CH₂CHCH* on Si-terminated C54-TiSi₂(111); optB88-vdW//rev-vdW-DF2 (remark: the same calculation in rev-vdW-DF2 missed its lab check); formation energy relative to CH₄(g) and H₂(g): 2.74 eV
SiO₂/Si(001), Si dangling bond (backed by three Si, a model of the Pb1 centre) with added O near the interface, 0.7 Å from interface 2 on the Si side; TASK (remark: one site in one model; a lower structure may be missing; the passivant also bonds to other atoms; the defect moves or rebonds away from this site; a nearby site is lower; the same calculation in HSE06 missed its lab check); E(0/-1) − E_V, with E_V of Si: 0.58 eV
ruthenium aluminide (RuAl) in Pm-3m, No. 221, sulfur trapped by the ruthenium vacancy, S coordination: 7 Ru + 4 Al, one Al atom shifted from Al site to Ru site; r2SCAN+rVV10 on rescaled r2SCAN geometries (remark: not checked against measurements); binding energy E_b between the vacancy and the S interstitial (zero-point vibrations omitted, positive if binding is favourable): 3.50 eV; zero-point-corrected vacancy binding energy E_bind of interstitial S (ZPE from r2SCAN, positive when binding is favorable): 3.54 eV
adsorbed CO₂ on clean TiN(100), molecular adsorption, coverage 0.86 nm⁻²; vdW-DF2; closest bonding distance of adsorbate C to surface N: 1.41 Å
reaction Sc(CH3)Cp2* + H* → ScCp2* + CH4* on Al/Sc-terminated Al3Sc(111); optB88-vdW//rev-vdW-DF2 (remark: this method puts whole depositions too far uphill); energy change of the surface reaction, each species adsorbed on its own: -0.23 eV
Si(111), with one H on each top Si atom, etch step (*Si)3SiCl + H2O(g) → (*Si)2SiCl(OH) + *SiH (H2O breaking the Si-Si back bond), 1.15 nm² cell; r2SCAN+rVV10 (remark: this method missed its lab check on barriers); reaction barrier measured from the adsorbed initial state: 1.97 eV; barrier height relative to the separated reactants: 1.81 eV; activation energy of the reverse reaction: 1.75 eV
gas-phase reaction Ag(hfac)(NH3) → Ag(hfac) + NH3, hfac: hexafluoroacetylacetonato; a collision-limit estimate on PBE0-D3(BJ) (remark: not checked against measurements); log10(k∞,max/s⁻¹) at 200 °C: 5.0; log10(k∞,max/s⁻¹) at 300 °C: 7.1; log10(k∞,max/s⁻¹) at 400 °C: 8.5
wurtzite AlN(0001) capacitor with short-circuited Pt(111) electrodes, 8 cation layers, fcc platinum pseudomorphic to the film, single ferroelectric domain, abrupt junctions; r2SCAN+rVV10 (remark: not checked against measurements); mean out-of-plane polar shift between the cation and anion sublattices in the bulk: 0.59 Å
CH₃C(C)CH on the (110) surface of tungsten; rev-vdW-DF2; total net Bader charge summed over the adsorbate atoms: -1.57 e; adsorption-induced work function shift Δφ for a surface area of 1.14 nm² per adsorbate: -0.55 eV; harmonic ν_max of the adsorbate: 3031 1/cm
substitutional Al atom in the top layer of Cu(111); BEEF-vdW on rescaled rev-vdW-DF2 geometries (remark: the same calculation in rev-vdW-DF2 missed its lab check on pure metals); Al-for-Cu substitution energy vs. solid aluminum and copper: -0.62 eV; E_seg (vs. equivalent site 4.1 Å deep, negative when this site is preferred): 0.05 eV
(In, Li) co-doped rutile TiO₂ (1 Ti-site In and 1 interstitial Li in 8 f.u.), most stable configuration found, fully relaxed cell, P1 symmetry; r2SCAN+rVV10 (remark: not checked against measurements); effective coordination number of In: 6; maximum displacement d_max of In from its ideal site: 0.01 Å; maximum displacement d_max of O from its ideal site: 0.27 Å; ⟨Li–X⟩ bond length: 1.935 Å; smallest nearest-neighbor distance around Li: 1.825 Å; effective coordination number of Li: 5
gas-phase reaction AlCl2(NSi2H6) → AlCl2 + NSi2H6, NSi2H6: disilylamido; ωB97M-V//PBE0-D3(BJ) (remark: not checked against measurements); bond dissociation enthalpy, ΔH_298: 471.7 kJ/mol; G(products) − G(reactants) at 298 K and 1 bar: 415 kJ/mol; G(products) − G(reactants) at 500 K and 1 bar: 377 kJ/mol; G(products) − G(reactants) at 700 K and 1 bar: 340 kJ/mol
reaction MoOCl4(g) + 5 SiH4(g) → MoSi2(s) + 2 SiCl2(g) + SiO(g) + 10 H2(g); optB88-vdW//rev-vdW-DF2 (remark: this method missed its lab check, putting depositions too far uphill); reaction energy (electronic): 0.50 eV; Gibbs free energy of reaction at 200 °C and 1 bar partial pressure of each gas: -3.89 eV; Gibbs free energy of reaction at 300 °C and 1 bar partial pressure of each gas: -4.72 eV; Gibbs free energy of reaction at 400 °C and 1 bar partial pressure of each gas: -5.56 eV
α-SiO₂(0001) (quartz) with 9.7 geminal Si–OH groups per nm², N atom (in C8H26N4Sn; bonded to H, 2 C and Sn) of reacted Sn(NMe2)4 (turned into C8H26N4Sn (with H2 from the slab, on O)), θ = 0.70 nm⁻²; PBEsol ΔSCF on r2SCAN+rVV10 geometries (remark: not checked against measurements; other products may be lower); shift in N 1s binding energy from that of N bonded to 2 C and Sn in tetrakis(dimethylamido)tin(IV) vapour: 2.72 eV
a-Al₂O₃/a-InGaZnO₄ stack, O atom (bonded to 1 Ga at 1.97 Å, 1 Zn at 2.09 Å and 2 In at 2.11 to 2.45 Å; 1.2 Å from the defect's centre; 6.8 Å into the amorphous InGaZnO4 from the interface) at an O vacancy (charge +2; 6.4 Å into the amorphous InGaZnO4 from the interface) in a stack; HSE06 ΔSCF (remark: atoms' shifts narrowly missed their lab check; one small model of the interface; includes a wider rearrangement of the stack; atoms move off their sites; the defect has rebonded away from its first site); O 1s core-level shift with respect to the mean binding energy in the interior of a-InGaZnO₄ without the defect: 1.03 eV
hydroxyl-covered (0001) face of alpha-Al₂O₃ bearing 15.3 bridged OH groups per square nanometre, O atom (in C6H15O3Si; bonded to C and Si; accepting an H bond from O; one of 3 alike) of the adsorbed product of the step O-H* + Si(OEt)4 → O-Si(OEt)3* + EtOH, θ = 0.73 nm⁻²; PBEsol ΔSCF on r2SCAN+rVV10 geometries (remark: its lab check passed, but had no case like this; the product may have lower forms); O 1s core ionization energy (relative to the vacuum level of the surface with no adsorbate, calibrated using one experimental peak): 536.93 eV; O 1s core-level shift with respect to the substrate line: 2.59 eV